Simulation summary

Compound & Space group & Method & Result \\
\hline
Ag6 Mg5 Zn1 & Immm & r²SCAN & bulk modulus B0 74 GPa \\
Cs1 F6 Mn1 Zn1 & Imma & r2SCAN+U & E_above_hull 2 meV/atom; theoretical density 4.31 g/cm^3 \\
S3 Sm1 Tm1 & Pnma & r2SCAN shifted to the HSE06 gap & refractive index na at 589 nm 2.83; nb(589 nm) 2.85; RI at 589 nm (along c) 2.86 \\
C₂₃H₁₂OS₂ & C2 & r2SCAN+rVV10 & CBM effective mass 5.60 m0 \\
Cu2HgSiSeS3 & Cm & r²SCAN & Pugh ratio (K/G) 2.64; speed of longitudinal sound waves 4.56 km/s; S-wave velocity VS 2.29 km/s; average sound speed v_avg 2.57 km/s; T_Debye 282 K; κ_min 0.69 W m⁻¹ K⁻¹ \\
Bi3 La2 Y1 & Immm & r2SCAN+rVV10 & cell volume per atom 35 Å3/atom \\
Ba1 Ga2 Pd1 Pt1 & P4/nmm & r²SCAN & ρλ along the worst axis 46.4 ×10⁻¹⁶ Ω m² \\
Hf2ON2 & P1 & r²SCAN & average Bader volume of Hf 10.7 Å3; average Bader volume of O 12.9 Å3; average Bader volume of N 14.6 Å3 \\
Al2 Hf2 Zn1 & C2/m & r²SCAN & free-carrier plasma frequency 3.06 eV; rms electron group velocity at EF 3.53 ×10⁵ m/s; ρλ 19.9 ×10⁻¹⁶ Ω m²; smallest principal plasma frequency 2.46 eV; maximum Drude plasma frequency 3.71 eV; resistivity–mean free path product along the best axis 13.7 ×10⁻¹⁶ Ω m² \\
Ca2Pt4Sn3 & Cmce & r²SCAN & free-carrier plasma frequency 4.03 eV; rms electron group velocity at EF 5.66 ×10⁵ m/s; ρλ 18.4 ×10⁻¹⁶ Ω m²; smallest principal plasma frequency 3.76 eV; maximum Drude plasma frequency 4.29 eV; resistivity–mean free path product along the best axis 17.3 ×10⁻¹⁶ Ω m² \\
Ba2 F1 H3 & Pmc2₁ & r²SCAN & hole eff. mass (a direction) 1.7 m0; hole effective mass along the c axis 5.6 m0; hole effective mass along b 8.6 m0 \\
C₂₂H₂₈K₂O₁₄ & P1̄ & r2SCAN+rVV10 & shortest H–O distance 0.97 angstrom; shortest H–C distance 1.08 angstrom; shortest C–O distance 1.23 angstrom; nearest-neighbour C–C distance 1.38 angstrom; shortest K–O distance 2.68 angstrom \\
CsV2P5O16 & Pc & r2SCAN+U shifted to the HSE06 gap & direct absorption onset at α = 1 μm⁻¹ 3.41 eV; calculated absorption edge offset above Eg 0.11 eV; direct absorption onset at α = 10 μm⁻¹ 5.69 eV; α at 589 nm (direct transitions only) 0.00 per μm; photovoltaic efficiency limit of a 0.5 μm film from direct optical transitions 1.4 % \\
Al1 Cs1 H8 N4 & P4/n & r2SCAN+rVV10 & Pugh ratio (K/G) 1.64; speed of longitudinal sound waves 3.70 km/s; S-wave velocity VS 2.14 km/s; average sound speed v_avg 2.38 km/s; T_Debye 327 K; κ_min 0.95 W m⁻¹ K⁻¹ \\
Au1 Ga3 Sn4 Sr2 & P4̄m2 & r²SCAN & enthalpy of formation -0.4 eV/atom \\
C₁₂H₂₄CdN₁₀O₁₀ & P1̄ & r2SCAN+rVV10 & CBM effective mass 17.00 m0 \\